Computed values

Task: estimate the r2SCAN meta-GGA result for La3Mg3PdAu2 [P-62m].
Answer: wavelength of the dip in R(λ) 400 nm and reflectivity at the dip 41 %

Q: What does r2SCAN meta-GGA give for Sc2ZrGa4 [I4/mmm]?
A: The wavelength of the dip in R(λ) is 540 nm and the reflectivity at the dip is 43 %.

Q: What does r2SCAN meta-GGA give for CaLaRh4 [F-43m]?
A: The wavelength of the dip in R(λ) is 500 nm and the reflectivity at the dip is 47 %.

Q: What does r2SCAN meta-GGA give for MgFeRh2C [P4/mmm]?
A: The wavelength of the dip in R(λ) is 570 nm and the reflectivity at the dip is 48 %.

Q: What does r2SCAN meta-GGA give for ScZr3P4 [P2/c]?
A: The wavelength of the dip in R(λ) is 600 nm and the reflectivity at the dip is 33 %.

Q: What does r2SCAN meta-GGA give for Pd3Al7 [Im-3m]?
A: The wavelength of the dip in R(λ) is 480 nm and the reflectivity at the dip is 53 %.

Q: What does r2SCAN meta-GGA give for Ni2ZrSb [P63/mmc]?
A: The wavelength of the dip in R(λ) is 510 nm and the reflectivity at the dip is 44 %.

Q: What does r2SCAN meta-GGA give for Mg3Ni2Sn [Fd-3m]?
A: The wavelength of the dip in R(λ) is 510 nm and the reflectivity at the dip is 58 %.

Task: estimate the r2SCAN meta-GGA result for BaMgPdSn2 [P4/nmm].
Answer: wavelength of the dip in R(λ) 440 nm and reflectivity at the dip 38 %

Task: estimate the r2SCAN meta-GGA result for MgNbPd4 [C2/m].
Answer: wavelength of the dip in R(λ) 720 nm and reflectivity at the dip 55 %

Q: What does r2SCAN meta-GGA give for YbNiAl2 [Cmcm]?
A: The wavelength of the dip in R(λ) is 540 nm and the reflectivity at the dip is 50 %.

Q: What does r2SCAN meta-GGA give for BaPd3Zn2 [P6/mmm]?
A: The wavelength of the dip in R(λ) is 510 nm and the reflectivity at the dip is 51 %.

Task: estimate the r2SCAN meta-GGA result for Sc4Co3Pt [Pmmm].
Answer: wavelength of the dip in R(λ) 520 nm and reflectivity at the dip 43 %

Q: What does r2SCAN meta-GGA give for HfRuPtCu [Pmmm]?
A: The wavelength of the dip in R(λ) is 740 nm and the reflectivity at the dip is 51 %.

Task: estimate the r2SCAN meta-GGA result for Nb4Al2CN [P-3m1].
Answer: wavelength of the dip in R(λ) 480 nm and reflectivity at the dip 44 %

Q: What does r2SCAN meta-GGA give for Ba2AgIn3Ge4 [P-4m2]?
A: The wavelength of the dip in R(λ) is 680 nm and the reflectivity at the dip is 52 %.

Task: estimate the r2SCAN+rVV10 result for Tl4TeSe2 [Cmcm].
Answer: wavelength of the dip in R(λ) 570 nm and reflectivity at the dip 32 %

Q: What does r2SCAN+rVV10 give for thallium monosulfide (TlS) [R-3m]?
A: The wavelength of the dip in R(λ) is 610 nm and the reflectivity at the dip is 32 %.

Q: What does r2SCAN meta-GGA give for ScHf5 [Cm]?
A: The wavelength of the dip in R(λ) is 660 nm and the reflectivity at the dip is 49 %.

Q: What does r2SCAN meta-GGA give for Ca2LaRuC4 [C2/m]?
A: The wavelength of the dip in R(λ) is 660 nm and the reflectivity at the dip is 35 %.

Q: What does r2SCAN meta-GGA give for ZrTi2InN [P4/mmm]?
A: The wavelength of the dip in R(λ) is 700 nm and the reflectivity at the dip is 46 %.

Q: What does r2SCAN meta-GGA give for PtSc6Se5 [C2/m]?
A: The wavelength of the dip in R(λ) is 400 nm and the reflectivity at the dip is 15 %.

Q: What does r2SCAN meta-GGA give for AgAuZn5 [Imma]?
A: The wavelength of the dip in R(λ) is 630 nm and the reflectivity at the dip is 61 %.

Q: What does r2SCAN meta-GGA give for BaSrAgSn [F-43m]?
A: The wavelength of the dip in R(λ) is 620 nm and the reflectivity at the dip is 36 %.